First-principles data

Compound & System & Method & Remark & Closest Cu(ads)–Al(surf) contact [Å] & Closest C(ads)–Al(surf) contact [Å] & Closest O(ads)–Al(surf) contact [Å] & Closest C(ads)–Cu(surf) contact [Å] & Longest C–C bond in the adsorbed species [Å] & Maximum Cu–C bond distance in the adsorbate [Å] \\
\hline
Cu(CF3C(O)CC(CF3)O)(cod) adsorbed on Al-terminated θ-CuAl2(001) & cod: 1,5-cyclooctadiene & rev-vdW-DF2 & some starts fell apart, so it may be short-lived & 2.43 & 1.98 & 1.82 & 2.16 & 1.55 & 2.27 \\